{"compound": "ZrCu2F8", "space_group": "I222, No. 23", "method": "r²SCAN", "elastic constant (C44) [GPa]": 39.3, "elastic constant (C55) [GPa]": 37.1, "elastic constant (C66) [GPa]": 26.7}
{"compound": "Ag4CuMg3", "space_group": "I4/mmm, No. 139", "method": "r²SCAN", "elastic constant (C11) [GPa]": 140, "elastic constant (C12) [GPa]": 25.8, "elastic constant (C13) [GPa]": 73.8, "elastic constant (C33) [GPa]": 93.8, "elastic constant (C44) [GPa]": 53.4, "elastic constant (C66) [GPa]": 7.5}
{"compound": "MgY2", "space_group": "Cmcm, No. 63", "method": "r²SCAN", "elastic constant (C44) [GPa]": 4.0, "elastic constant (C55) [GPa]": 40.4, "elastic constant (C66) [GPa]": 39.1}
{"compound": "MnPt8", "space_group": "I4/mmm", "method": "r²SCAN", "elastic constant (C11) [GPa]": 376, "elastic constant (C12) [GPa]": 163, "elastic constant (C13) [GPa]": 214, "elastic constant (C33) [GPa]": 326, "elastic constant (C44) [GPa]": 106, "elastic constant (C66) [GPa]": 63.2}